{"formula": "barium aluminum tantalate", "sg": "Fm-3m, No. 225", "xc": "DFT-PBEsol", "remark": "doubtful", "hole mass (harmonic mean over directions) [m_e]": 1.180}
{"formula": "Tl2Ti2O7", "sg": "C2/m, No. 12", "xc": "hybrid DFT (HSE06)", "mean distance from the Tl site to its 6 nearest neighbours [Å]": 2.252}
{"formula": "Na2OsCl6", "sg": "R-3, No. 148", "case": "biaxially strained by -1% in the (0001) plane", "xc": "rVV10", "largest spin moment on one atom [μB]": 1.268, "energy relative to the unstrained cell [meV/atom]": 0.664, "mean in-plane stress, positive in tension [GPa]": -0.465}
{"formula": "CdPb3S2SeTe", "sg": "I4mm", "xc": "DFT-PBEsol", "volume [Å³ per atom]": 27}
{"formula": "Cr2B3", "sg": "Cmcm, No. 63", "case": "+0.5% [010] uniaxial strain", "xc": "DFT (r2SCAN)", "density of states within about 0.2 eV of the Fermi level [states/eV per atom]": 0.577, "energy relative to the unstrained cell [meV/atom]": 0.281, "uniaxial stress, positive in tension [GPa]": 2.731}
{"formula": "L10 CoPt", "sg": "P4/mmm, No. 123", "case": "spiral magnetic structure, 120° turn angle", "xc": "DFT-PBEsol", "remark": "doubtful", "energy relative to the parallel start [meV per Co atom]": 199.6}
{"formula": "Zn3Cd3Se5Te", "sg": "C2/m, No. 12", "xc": "DFT (r2SCAN)", "energy of formation [eV per atom]": -0.5}
{"formula": "C54 titanium disilicide", "case": "[100], [001] shear strain component = +1.5%", "xc": "SCAN", "theoretical band gap [eV]": 0.0, "expt.": "unstrained TiSi2 (face-centred orthorhombic, Fddd): band gap = 0 eV (a metal, no gap)"}
{"formula": "Sr2LuInTe4", "sg": "P2/m, No. 10", "case": "cell parameters taken from Sr2LaInTe4", "xc": "hybrid DFT (HSE06)", "theoretical band gap [eV]": 0.7}
{"formula": "GeSi5", "sg": "P-3m1, No. 164", "case": "-1% [0001] uniaxial strain", "xc": "Tersoff (force field)", "remark": "without LO-TO splitting", "top optical phonon [cm⁻¹]": 536}
{"formula": "Nb2Pd4InGa", "sg": "Pmmm", "case": "+6.75% shear strain between [001] and [100]", "xc": "DFT (r2SCAN)", "density of states within about 0.2 eV of the Fermi level [states/eV per atom]": 0.615, "energy relative to the unstrained cell [meV/atom]": 20.76, "shear stress [GPa]": 6.087}
{"formula": "C4H7N3Te2", "sg": "P21/c, No. 14", "xc": "rVV10", "remark": "without LO-TO splitting", "top optical phonon [cm⁻¹]": 3277}